trigonal hafnium ditelluride (space group P-3m1) / WC / density of states within about 0.2 eV of the Fermi level: 0.306 states/eV per atom / mean Fermi velocity: 5.227 10⁵ m/s
Ba2AlTaO6 (space group Fm-3m) / GW (G₀W₀@PBE) / calculated smallest direct gap: 5.232 eV
PtS (space group P42/mmc), +1% biaxial strain in the (100) plane / PET-OMAD-S (machine-learned potential) (remark: without LO-TO splitting) / highest zone-center phonon frequency: 451 cm⁻¹
orthorhombic HfVTi2O8 (space group Cmm2), (100) biaxial strain, ε = -1% / DFT (PBEsol) / longest distance from Hf to its first shell of neighbours: 2.064 Å / strain normal to the (100) plane: 0.438 %
Cu3TeS3Cl (space group R3m), +3% shear strain between [1-100] and [11-20] / DFT (PBEsol) / energy relative to the unstrained cell: 1.439 meV/atom / shear stress: 0.788 GPa
monoclinic SnGe4SiN8 (space group Pm) / MACE-MPA-0+D3(BJ) (machine-learned potential) / volume: 13 Å³ per atom
wurtzite SiGe, -1.2% uniaxial deformation along [0001] / DFT (PBE) / energy relative to the unstrained cell: 1.732 meV/atom / uniaxial stress, positive in tension: -2.118 GPa
cubic RhAl2 (space group Fm-3m) / DFT (PBEsol) / density of states within about 0.2 eV of the Fermi level: 0.476 states/eV per atom / mean Fermi velocity: 8.069 10⁵ m/s
trigonal InGa3Se2S2 (space group P3m1), at 1 gigapascals / PBE+D4 / mean electron effective mass: 0.13 electron masses
L21 LuAu2In / DFT (PBEsol) / formation energy: -0.7 eV per atom
TaSi2 (space group I4/mmm), on the lattice of WSi2 / SevenNet-0 (machine-learned potential) / lowest optical phonon at the zone centre (negative if imaginary): 232.6 cm⁻¹
tetragonal Cd2SSe (space group P4/mmm) / DFT (PBEsol) / lattice constant a: 3.904 Å / lattice constant c: 5.533 Å / density: 6.614 g/cm³ / mean distance to the nearest neighbour: 2.760 Å / shortest distance from Se to its first shell of neighbours: 2.760 Å / longest distance from Se to its first shell of neighbours: 2.766 Å
zinc-blende aluminum phosphide, -1.6% uniaxial deformation along [110] / GW (G₀W₀@PBE) / calculated band gap: 2.2 eV [lab value: unstrained AlP (zincblende, F-43m): band gap = 2.45 eV (298 K, indirect)]
zinc-blende boron phosphide / DFT-LDA / mean electronic relative permittivity: 9.159 / long-wavelength refractive index (mean over directions): 3.026 / birefringence (extraordinary less ordinary index): 0.000 [lab value: electronic permittivity = 8.2 (zinc-blende), refractive index = 3.34 (at 458 nm, 298 K, Brewster angle)]
cubic NbOs2Al (space group Fm-3m) / MACE-MPA-0 (machine-learned potential) / lowest optical phonon at the zone centre (negative if imaginary): 186.3 cm⁻¹
PtAl (space group R-3m) / TPSS / formation energy: -0.8 eV per atom [lab value: PtAl (P213): formation enthalpy = -47.95 kcal/mol (298 K)]